Simulation summary

At the RPBE//rev-vdW-DF2 level, ZnF$_{2}$(a) → ZnF(a) + F(a) on the Ru(0001) facet (remark: this method puts whole depositions too far uphill) shows a reaction energy (each species adsorbed separately) of -0.24 eV.
At the optB88-vdW//rev-vdW-DF2 level, the reaction CH2CHCHCHO* → CH2CHCHCO* + H* on Ir(211) (remark: not checked against measurements) shows a reaction energy (each species adsorbed separately) of 0.04 eV.
According to r2SCAN+rVV10//rev-vdW-DF2, the MoF$_{6}$* + Al* → MoF$_{5}$* + AlF* step on the (110) surface of Mo (remark: this method puts whole depositions too far uphill; an adsorbed state has a lower form, perhaps behind a barrier) has a reaction energy (each species adsorbed separately) of -2.55 eV.
At the optB88-vdW//rev-vdW-DF2 level, the WCl$_{6}$* + B* → WCl$_{5}$* + BCl* step on the (110) surface of W (remark: this method puts whole depositions too far uphill) shows a reaction energy (each species adsorbed separately) of -3.22 eV.
According to optB88-vdW//r2SCAN+rVV10, the reaction [C2H5O]* + MoCl5 → Cl* + [C2H5O]MoCl4 at a full inhibitor layer of ethanol (bound by EtOH → C2H5O* + ½ H2; 6.7 per nm²), less one molecule per cell, on bare TiN(100) (1.78 nm² cell) (remark: not checked against measurements) has a reaction energy (from the separated reactants to the separated products) of -0.14 eV.
At the r2SCAN+rVV10 level, the reaction [C4H9O3P]H* + MoO2Cl2 → [C4H9O3P]MoO2Cl* + HCl at a full inhibitor layer of butylphosphonic acid (bound by BuPO3H2 + OH* → PC4H10O3* + H2O; 0.7 per nm²) on methylated a-SiO$_{2}$ slab modeling SiOCH, bearing 2.8 Si-CH$_{3}$ groups and 1.4 OH groups per nm² (supercell area of 1.45 nm²) (remark: not checked against measurements; one patch of a glass that a learned potential made; the slab may have a lower form) shows a reaction energy (from the separated reactants to the separated products) of -0.11 eV.
According to rev-vdW-DF2, cyclo[CCHCHCHCHCH]* → cyclo[CCCHCHCHCH]* + H* on Rh(211) (remark: not checked against measurements) has a reaction energy (each species adsorbed separately) of 0.13 eV.
At the optB88-vdW//rev-vdW-DF2 level, the elementary step SiH$_{3}$OCH(CH$_{3}$)$_{2}$* + * → CH$_{3}$CH(CH$_{3}$)O* + SiH$_{3}$* on Si-terminated TiSi$_{2}$(111) in the C54 phase (remark: not checked against measurements) shows a reaction energy (each species adsorbed separately) of -0.11 eV.